At the r2SCAN+SOC level, the MoTi4C4 (001) surface [I4/m, no. 87] (8.6 Å slab) shows a work function of 3.99 eV.
At the DFT (LDA) level, a P_N center (site 2 of 3) in Hf5ScN5 [P-1, no. 2] (site fraction 1/15) shows an electronic DOS in a window of about ±0.4 eV centered on the Fermi energy of 0.337 states/eV per atom.
According to DD-PBE0, an O_C center (5-fold site) in magnesium sesquicarbide (Mg2C3) [Pnnm, no. 58] (16.7% O-doped) has a calculated widest gap in the density of states around EF of 2.035 eV and a calculated HOMO-LUMO energy gap ΔEHL of 2.035 eV.
According to DFT (LDA), an In_Bi center (next to 3 Bi and 3 Se) in BiSnSe [P3m1, no. 156] (site fraction 1/8) (remark: doubtful: it includes the strain energy of another functional's geometry) has a substitution energy of 0.22 eV.
At the hybrid DFT (HSE06) level, the (100) surface of V2AgO6 [P-1] (10.4 Å film) (remark: doubtful) shows a net magnetic moment μ of 0.11 μ_B/atom.
At the DFT (PBEsol) level, Ru15Rh [Amm2] shows an electronic DOS in a window of about ±0.4 eV centered on the Fermi energy of 0.808 states/eV per atom.
At the r2SCAN+rVV10 level, the ZnK4Sb2 (11-20) surface [R-3m, no. 166] (14.8 Å slab) shows an ionization potential of 3.13 eV.
At the vdW-DF-cx level, a neutral O interstitial in Ba2LaFeO6 [Fm-3m] (30-atom cell, from the pure elements) (remark: not the ground state; doubtful: it includes the strain energy of another functional's geometry) shows a ΔEf of 0.51 eV.